Calculated properties

According to r2SCAN, an In atom (bonded to 5 O; 2.68 Å from the defect) at interstitial H (charge -1; as a hydroxyl; nearest metals In at 2.7 Å, In at 2.8 Å, In at 2.9 Å, In at 3.0 Å and In at 3.1 Å) in non-crystalline In2O3 (remark: not checked against measurements; a learned potential made the glass; it may ionize in a larger cell; metals trap two of the electrons, and in HSE06 such forms are almost never as stable as charge +1; without the cell's charged background, about 0.2 eV higher per unit of positive charge; with the core hole its sign may differ) has an initial-state In 1s binding-energy shift (relative to its element's mean in the defect-free film) of 0.27 eV and an initial-state In 1s binding-energy shift (relative to the same atom without the defect) of 0.23 eV. According to a mean-field microkinetic model on optB88-vdW//rev-vdW-DF2 (worse than guessing on published processes), the Rh(C2H4)2(acac)/O3 thermal ALD process for Rh on Rh(211) (doses: 10 Pa for 2 s then 100 Pa for 10 s, with 5 s purges, acac: acetylacetonate) (remark: this model missed its lab check; every site acts as a step edge in the model; the model has no sink for the precursor's carbon, so any that stays limits growth; saturation is unsure, as dense layers rebuild the surface) has a lowest temperature of the ALD window (scanned from 50 to 400 °C) of 75 °C. According to HISS, oxygen interstitial (O_i) in amorphous In-Ga oxide with In:Ga = 1:2 (at a site where it rests at charge 0 as a peroxide ion, with O bonded to Ga at 1.90 Å, Ga at 1.97 Å, and O bonded to In at 2.15 Å, In at 2.26 Å, Fermi level at the conduction band minimum, against ½O2) (remark: a learned potential made the glass; not checked against measurements, and a related check on crystals missed; one site in one model) has a formation energy (charge 0) of 0.99 eV and a formation energy (charge -2) of -2.20 eV. At the ωB97X-D3(BJ) level, gaseous ZrO2⁻ (doublet, anion of: zirconium dioxide) shows a Zr-O distance (center to ligand) of 1.799 Å and a O-Zr-O angle of 111 degrees. At the HSE06 on r2SCAN+rVV10 geometries level, sphalerite-structure AlN:(Mg,Si) with 12.5 at.% Mg and 12.5 at.% Si relative to all cations (stress-free, one quasi-random Al36Mg6Si6N48 cell) (remark: not checked against measurements) shows an energy relative to the wurtzite phase of 11.9 meV per formula unit. At the optB88-vdW//rev-vdW-DF2 level, MoOCl4 on O-precovered Mo(110) (10.7 O/nm²) (1.12 nm² cell) (remark: the same calculation in rev-vdW-DF2 missed its lab check on clean surfaces; the layer rearranges into a higher form than its reference, and a lower one may exist; a pose with a barely broken bond is lower; an adsorbed state may be short-lived; it may split as it lands; the layer has a lower arrangement that the search missed) shows an adsorption energy (negative if bound) of -2.93 eV and a change in adsorption energy from the clean surface (positive if weaker) of 3.06 eV. According to ωB97M-V//ωB97X-D3(BJ), the gas-phase dissociative electron attachment e⁻ + nPrNH2 → C2H5⁻ + CH2NH2 (parent molecule: propylamine) (remark: not checked against measurements) has a thermochemical threshold energy at 0 K of 3.64 eV. According to optB88-vdW//rev-vdW-DF2, the reaction Al(CH3CH(CH2)CH3)3F* + IrF5* → Al(CH3CH(CH2)CH3)2F* + Ir(CH3CH(CH2)CH3)F5* on Al/Ir-terminated IrAl(110) (remark: the same calculation in rev-vdW-DF2 missed its lab check; a bond is so stretched that an adsorbate may be little more than its pieces; the path may rise further; the barrier may be far too high, as the path may not begin at the reactant's lowest pose; the path may not begin at the reactant's pose; only an estimate, as no saddle converged) has an activation barrier from the separately adsorbed reactants of 3.16 eV. At the HSE06 on r2SCAN geometries level, the 4H polytype of SiC (P6₃mc) with aluminum substituted for 2.78% of its silicon atoms (1.3×10²¹ dopants per cm³) (periodic array of neutral dopants, site beside 4 C (hexagonal), at the undoped r2SCAN lattice, site symmetry 3m, no spin-orbit coupling) (remark: not checked against measurements; another form is close in energy, and other methods may prefer it) shows a shift on doping of the lowest level into which the valence band edge splits of -0.411 eV, a spectral weight of the lowest level into which the valence band edge splits of 10 %, a shift on doping of the second-lowest level into which the valence band edge splits of 0.184 eV and a spectral weight of the second-lowest level into which the valence band edge splits of 89 %. At the r2SCAN+rVV10 level, the etch step F2(g) → F (on a further Si) + F (on the site's own Si and its neighbour Ge), with the surface's Si-Ge (the named bond) parted (the first reaction of F2 near the Si-Ge dimer bond of (*Ge)(*GeH)(*Si)SiH) on Si0.5Ge0.5(100) (2×1) reconstruction with one H on each atom of the dimers (at a site where one Si atom starts bonded to H at 1.49, Si at 2.36, Ge at 2.40, Ge at 2.45 Å, 1.22 nm² cell) (remark: one random arrangement of the alloy) shows a zero-point correction to the reaction energy (from the separated reactants to the product) of 0.06 eV. According to HSE06 ΔSCF, an Al atom (bonded to 6 O at 1.83 to 2.03 Å; 2.1 Å into the amorphous Al2O3 from the interface) in a stack of amorphous Al2O3 on amorphous InGaZn4O7 (remark: atoms' shifts narrowly missed their lab check; one small model of the interface; the frozen core made Al's shifts 12% off in test molecules) has a core-level Al 2p binding-energy shift (relative to the mean line inside the amorphous Al2O3) of 0.60 eV. At the harmonic transition-state theory on rev-vdW-DF2 level, the reaction SiCl3I* → SiCl3* + I* on Sc/Si-terminated ScSi(010) (axes c < a < b) (remark: this method missed its lab check on barriers; the program warned about an electronic state; it probably has a faster way to split; no saddle, as the path falls straight to the products; a reactant or product has no intact minimum) shows a log10 of the backward rate constant in s⁻¹ (300 °C, per site at unit coverages) of 2.7. At the HISS level, a near-interface O vacancy in Al2O3/4H-SiC(0001) (4.8 Å into the amorphous Al2O3 from interface 1, the Si face, (0001), of 4H-SiC against Al2O3, at a site bonded to 4 Al) (remark: one site in one model; a metastable level in HSE06; the same calculation in HSE06 missed its lab check) shows a transition level above valence band of 4H-SiC (+1/0) of 1.82 eV. At the optB88-vdW//r2SCAN+rVV10 level, the reaction O-[C3H9Si]* + Hf(MeCp)2Me2 → O-Hf(MeCp)2Me* + [C3H9Si]Me (Hf(MeCp)2Me2 = dimethylbis(methylcyclopentadienyl)hafnium) at a full inhibitor layer of (dimethylamino)trimethylsilane (bound by SiMe3(NMe2) + H* → SiC3H9* + C2H7N; 2.8 per nm²), less one molecule per cell, on amorphous SiO2 with 4.1 OH per 100 Å² of surface (1.45 nm² cell) (remark: not checked against measurements; one patch of a glass that a learned potential made; the slab has a lower form) shows a reaction energy (from the separated reactants to the adsorbed products) of -1.64 eV and a reaction energy (from the separated reactants to the separated products) of -0.96 eV. According to r2SCAN, an N vacancy near the interface of Al2O3 on GaN(0001) (0.9 Å into the GaN from interface 2, the N face, (000-1), of GaN against Al2O3, at a site bonded to 1 Al + 3 Ga, Fermi level at the VBM of GaN, against N2 molecules) (remark: one site in one model; not converged with the cell's size; not checked against measurements) has a formation energy (charge +3) of 0.50 eV. At the r2SCAN level, an O atom (bonded to 1 In, 1 Ga and 2 Zn; 2.97 Å from the defect) at an O vacancy holding one H (charge +1; as H on metal; the missing O was bonded to 1 Ga and 2 Zn; nearest metals Ga at 1.9 Å, Zn at 2.0 Å, Zn at 2.8 Å, Zn at 3.0 Å and Zn at 3.3 Å) in In-Ga-Zn oxide (amorphous, 2:1:1 metal atomic ratio) (remark: not checked against measurements; a learned potential made the glass; without the cell's charged background, about 0.2 eV higher per unit of positive charge; with the core hole its sign may differ) shows an initial-state O 1s binding-energy shift (relative to its element's mean in the defect-free film) of 0.35 eV and an initial-state O 1s binding-energy shift (relative to the same atom without the defect) of 0.01 eV.